Simulation summary

At the r2SCAN level, Pt2K2Ge (space group P-3m1, no. 164) shows a shear modulus of 5 GPa and a Young's modulus of 14 GPa.
At the r2SCAN level, ZnTc16Zr4Sc3 (space group P3m1, no. 156) shows a shear modulus of 44 GPa and a Young's modulus of 124 GPa.
According to r2SCAN, Bi9Sn4Cu3Ni10Zr10 (space group R3, no. 146) has a shear modulus of 58 GPa and a Young's modulus of 147 GPa.
At the r2SCAN+rVV10 level, CaSn4Te5 (space group I4/mmm) shows a shear modulus of 28 GPa and a Young's modulus of 70 GPa.
According to r2SCAN, Be3Ru (space group I4/mmm, no. 139) has a shear modulus of 142 GPa and a Young's modulus of 340 GPa.
At the r2SCAN level, half-Heusler BiNiLu shows a shear modulus of 59 GPa and a Young's modulus of 145 GPa.
According to r2SCAN, RhBO3 (space group Cmcm, no. 63) has a shear modulus of 84 GPa and a Young's modulus of 221 GPa.
At the r2SCAN level, Co4Fe3 (space group I4/mmm, no. 139) shows a shear modulus of 122 GPa and a Young's modulus of 306 GPa.
At the r2SCAN level, Al3CuDy (space group I4mm, no. 107) shows a shear modulus of 52 GPa and a Young's modulus of 132 GPa.
As measured, Al2SiO4F2 (topaz, Pnma) has a Young's modulus of 300 GPa. At the r2SCAN level, Al2SiO4F2 (space group P42/mnm) shows a shear modulus of 146 GPa and a Young's modulus of 360 GPa.
Experimentally, Si3N4 (phase not stated) has a shear modulus of 123 GPa (ceramic, hot-pressed). Experimentally, Si3N4 (α, P31c) has a Young's modulus of 320 GPa (ceramic). At the r2SCAN level, Si3N4 (space group P63/m) shows a shear modulus of 110 GPa and a Young's modulus of 276 GPa.
According to r2SCAN+rVV10, Al11Mn13Cu4Te32 (space group P3m1, no. 156) has a shear modulus of 15 GPa and a Young's modulus of 40 GPa.
At the r2SCAN+rVV10 level, NaAsSe2 (space group Cc, no. 9) shows a shear modulus of 10 GPa and a Young's modulus of 26 GPa.
According to r2SCAN, Sn5Ca (space group P-3m1, no. 164) has a shear modulus of 19 GPa and a Young's modulus of 50 GPa.
According to r2SCAN, rock-salt ScS (space group Fm-3m, no. 225) has a shear modulus of 59 GPa and a Young's modulus of 149 GPa.
According to r2SCAN, half-Heusler CoTiAs has a shear modulus of 100 GPa and a Young's modulus of 253 GPa.
At the r2SCAN level, TaMgN2 (space group I4_1/amd, no. 141) shows a shear modulus of 192 GPa and a Young's modulus of 464 GPa.
At the r2SCAN+rVV10 level, CuCsTeS3 (space group P2_13, no. 198) shows a shear modulus of 7 GPa and a Young's modulus of 19 GPa.
According to r2SCAN, TaZr3Sc3N8 (space group P2/m, no. 10) has a shear modulus of 152 GPa and a Young's modulus of 369 GPa.
According to r2SCAN+D4, Ge(SeO4)2 (space group P-3) has a shear modulus of 34 GPa and a Young's modulus of 80 GPa.
At the r2SCAN+rVV10 level, LiGeS2 (space group R-3m, no. 166) shows a shear modulus of 41 GPa and a Young's modulus of 101 GPa.
At the PBEsol level, B2 HfCo (space group Pm-3m) shows a shear modulus of 46 GPa and a Young's modulus of 124 GPa.
At the r2SCAN+rVV10 level, HgIn2Se2Br3 (space group P-1) shows a shear modulus of 5 GPa and a Young's modulus of 13 GPa.
At the r2SCAN level, BeSi3B21P3 (space group Pm, no. 6) shows a shear modulus of 167 GPa and a Young's modulus of 384 GPa.